At the r2SCAN+D3(BJ) level, lithium chloride [I4/mmm, No. 139] (remark: doubtful) shows a mean nearest-neighbour (NN) spacing of 2.435 Å and a minimum Li–neighbor distance d_min of 2.435 Å.
According to DFT (PBE), In2GaAlO6 [P-6m2, No. 187] (-4.5% biaxial strain in the (0001) plane, other dimensions held) has a mean nearest-neighbour (NN) spacing of 1.930 Å, a distance from oxygen to the closest atom in its first coordination shell of 1.835 Å and a longest center-to-vertex distance in the O coordination polyhedron of 2.147 Å.
According to DFT (PBE), FeNi2O4 [Fd-3m, No. 227] (+1.6% biaxial strain in the (001) plane, other dimensions held) (remark: doubtful) has a mean nearest-neighbour (NN) spacing of 1.877 Å, a distance from oxygen to the closest atom in its first coordination shell of 1.825 Å and a longest center-to-vertex distance in the O coordination polyhedron of 2.028 Å.
According to DFT (PBEsol), InScO3 [R32, No. 155] (+0.75% shear strain between [1-100] and [0001]) has a mean nearest-neighbour (NN) spacing of 2.095 Å, a distance from indium to the closest atom in its first coordination shell of 2.120 Å and a longest center-to-vertex distance in the In coordination polyhedron of 2.278 Å.
At the DFT (r2SCAN) level, TaCuBr2F [P2/m, No. 10] (on the lattice of VCuBr2F) shows a mean nearest-neighbour (NN) spacing of 2.369 Å and an average distance from the Ta site to its 2 nearest neighbors of 2.011 Å.
According to DFT (PBEsol), Y4BiAsO4 [C2/m, No. 12] (-4.5% uniaxial strain along [010], other dimensions held) has a mean nearest-neighbour (NN) spacing of 2.402 Å, a distance from arsenic to the closest atom in its first coordination shell of 3.292 Å and a longest center-to-vertex distance in the As coordination polyhedron of 3.825 Å.
At the DFT (PBEsol) level, BaCaSb4O12 [P-31m, No. 162] (+1.6% biaxial strain in the (0001) plane, other dimensions held) shows a mean nearest-neighbour (NN) spacing of 2.083 Å, a distance from antimony to the closest atom in its first coordination shell of 2.014 Å and a longest center-to-vertex distance in the Sb coordination polyhedron of 2.030 Å.
At the DFT (PBEsol) level, MnAlPb [P4/nmm] (on the lattice of MnAlGe) shows a mean nearest-neighbour (NN) spacing of 2.455 Å and an average distance from the Pb site to its 9 nearest neighbors of 2.698 Å.
At the DFT (PBEsol) level, beta-tin Si [I41/amd] (+2% biaxial strain in the (001) plane, other dimensions held) shows a mean nearest-neighbour (NN) spacing of 2.520 Å, a distance from silicon to the closest atom in its first coordination shell of 2.520 Å and a longest center-to-vertex distance in the Si coordination polyhedron of 2.643 Å.
According to DFT (PBE), Al2PAs [P3m1, No. 156] (on the lattice of Ga2PAs) has a mean nearest-neighbour (NN) spacing of 2.416 Å and an average distance from the Al site to its 4 nearest neighbors of 2.436 Å.
At the DFT (PBE) level, antiperovskite MgCNi3 (+1.6% uniaxial strain along [001], other dimensions held) shows a mean nearest-neighbour (NN) spacing of 2.074 Å, a distance from nickel to the closest atom in its first coordination shell of 1.910 Å and a longest center-to-vertex distance in the Ni coordination polyhedron of 1.940 Å.
At the DFT (r2SCAN) level, ferric vanadate [Cmcm, No. 63] (+0.75% shear strain between [001] and [010]) (remark: not the ground state) shows a mean nearest-neighbour (NN) spacing of 1.755 Å, a distance from vanadium to the closest atom in its first coordination shell of 1.668 Å and a longest center-to-vertex distance in the V coordination polyhedron of 1.778 Å.
According to DFT (PBEsol), Hg2SSe [P3m1, No. 156] (+3% biaxial strain in the (0001) plane, other dimensions held) has a mean nearest-neighbour (NN) spacing of 2.628 Å, a distance from selenium to the closest atom in its first coordination shell of 2.688 Å and a longest center-to-vertex distance in the Se coordination polyhedron of 2.713 Å.
At the PBE+D3(BJ) level, Zr2TiSnTe8 [P2/m, No. 10] (+3% uniaxial strain along [100], other dimensions held) shows a mean nearest-neighbour (NN) spacing of 2.826 Å, a distance from tellurium to the closest atom in its first coordination shell of 2.750 Å and a longest center-to-vertex distance in the Te coordination polyhedron of 3.054 Å.
At the DFT (PBEsol) level, Hf3WO8 [P-4m2, No. 115] (remark: doubtful) shows a mean nearest-neighbour (NN) spacing of 2.091 Å and an average distance from the W site to its 4 nearest neighbors of 2.058 Å.
At the DFT (PBEsol) level, WMo2CrN4 [P3m1, No. 156] (-4.5% uniaxial strain along [0001], other dimensions held) shows a mean nearest-neighbour (NN) spacing of 2.066 Å, a distance from chromium to the closest atom in its first coordination shell of 1.999 Å and a longest center-to-vertex distance in the Cr coordination polyhedron of 2.016 Å.
According to DFT (PBEsol), a two-dimensional crystal of tantalum(IV) sulfide (+1.5% biaxial strain in its plane) has a mean nearest-neighbour (NN) spacing of 2.470 Å, a vertical distance between the top and bottom atoms of 3.030 Å, a distance from tantalum to the closest atom in its first coordination shell of 2.470 Å and a longest center-to-vertex distance in the Ta coordination polyhedron of 2.470 Å.
According to DFT (PBE), PtNiGeSi [Pm, No. 6] (+1.5% uniaxial strain along [010], other dimensions held) has a mean nearest-neighbour (NN) spacing of 2.427 Å, a distance from platinum to the closest atom in its first coordination shell of 2.462 Å and a longest center-to-vertex distance in the Pt coordination polyhedron of 3.075 Å.
At the DFT (r2SCAN) level, I2O5 [P21/c] (+3% biaxial strain in the (010) plane, other dimensions held) shows a mean nearest-neighbour (NN) spacing of 1.813 Å, a distance from oxygen to the closest atom in its first coordination shell of 1.773 Å and a longest center-to-vertex distance in the O coordination polyhedron of 1.971 Å.
At the DFT (r2SCAN) level, Sr3Ir2O7 [Ccce, No. 68] (+2% uniaxial strain along [100], other dimensions held) shows a mean nearest-neighbour (NN) spacing of 2.128 Å, a distance from oxygen to the closest atom in its first coordination shell of 2.015 Å and a longest center-to-vertex distance in the O coordination polyhedron of 2.031 Å.
According to DFT (PBEsol), GaAl3N4 [Cm, No. 8] (-1.5% biaxial strain in the (001) plane, other dimensions held) has a mean nearest-neighbour (NN) spacing of 1.878 Å, a distance from aluminum to the closest atom in its first coordination shell of 1.866 Å and a longest center-to-vertex distance in the Al coordination polyhedron of 1.891 Å.
According to DFT (PBEsol), TiYAl2O6 [P4/mmm, No. 123] (on the lattice of LuYAl2O6) has a mean nearest-neighbour (NN) spacing of 1.975 Å and an average distance from the Ti site to its 12 nearest neighbors of 2.574 Å.
At the PBE+D3(BJ) level, W2MoReS8 [Pmm2, No. 25] (+1.5% biaxial strain in the (010) plane, other dimensions held) shows a mean nearest-neighbour (NN) spacing of 2.403 Å, a distance from sulfur to the closest atom in its first coordination shell of 2.379 Å and a longest center-to-vertex distance in the S coordination polyhedron of 2.444 Å.
At the DFT (r2SCAN) level, TaTi2C2Si [P3m1] (+1.5% shear strain between [1-100] and [11-20]) shows a mean nearest-neighbour (NN) spacing of 2.223 Å, a distance from silicon to the closest atom in its first coordination shell of 2.645 Å and a longest center-to-vertex distance in the Si coordination polyhedron of 2.690 Å.
According to DFT (PBEsol), PtH4 [I41md, No. 109] (+2% biaxial strain in the (001) plane, other dimensions held) has a mean nearest-neighbour (NN) spacing of 1.615 Å, a distance from platinum to the closest atom in its first coordination shell of 1.562 Å and a longest center-to-vertex distance in the Pt coordination polyhedron of 1.845 Å.
According to DFT (PBEsol), CoNi3Ge4 [R3, No. 146] (on the lattice of CoNi3Si4) has a mean nearest-neighbour (NN) spacing of 2.328 Å and an average distance from the Ge site to its 13 nearest neighbors of 2.547 Å.
At the DFT (PBEsol) level, Ge2CO6 [C222, No. 21] (on the lattice of Si2CO6) shows a mean nearest-neighbour (NN) spacing of 1.504 Å and an average distance from the Ge site to its 4 nearest neighbors of 1.694 Å.
At the DFT (PBE) level, TiVGe2 [Pmm2, No. 25] (+1.5% shear strain between [001] and [010]) shows a mean nearest-neighbour (NN) spacing of 2.643 Å, a distance from titanium to the closest atom in its first coordination shell of 2.673 Å and a longest center-to-vertex distance in the Ti coordination polyhedron of 2.946 Å.
According to DFT (PBEsol), silicon dioxide [Ama2, No. 40] (+2% biaxial strain in the (100) plane, other dimensions held) has a mean nearest-neighbour (NN) spacing of 1.619 Å, a distance from silicon to the closest atom in its first coordination shell of 1.618 Å and a longest center-to-vertex distance in the Si coordination polyhedron of 1.620 Å.
According to DFT (PBE), HfZrN2 [P4/mmm, No. 123] (on the lattice of HfTiN2) has a mean nearest-neighbour (NN) spacing of 2.202 Å and an average distance from the Zr site to its 6 nearest neighbors of 2.208 Å.
At the DFT (PBE) level, FeCoPtNi [Pmmm] (+1.6% biaxial strain in the (001) plane, other dimensions held) shows a mean nearest-neighbour (NN) spacing of 2.621 Å, a distance from platinum to the closest atom in its first coordination shell of 2.621 Å and a longest center-to-vertex distance in the Pt coordination polyhedron of 2.636 Å.
According to rev-vdW-DF2, super-tetragonal BFO (+3% biaxial strain in the (001) plane, other dimensions held) has a mean nearest-neighbour (NN) spacing of 2.011 Å, a distance from oxygen to the closest atom in its first coordination shell of 1.838 Å and a longest center-to-vertex distance in the O coordination polyhedron of 2.019 Å.